First-principles data

crystal; system; theory; remark; shortest O-Al bond length between adsorbate and surface [Å]; largest change in C-O bond length on adsorption [Å]; largest change in O-H bond length on adsorption [Å]; largest change in C-H bond length on adsorption [Å]
MeOH adsorbed on bare amorphous Al2O3; undissociated, 0.90 molecules/nm²; r²SCAN+rVV10; "one small patch, and a learned potential made the glass; at best metastable, as a reacted form is lower in r2SCAN+rVV10"; 1.93; 0.027; 0.010; -0.009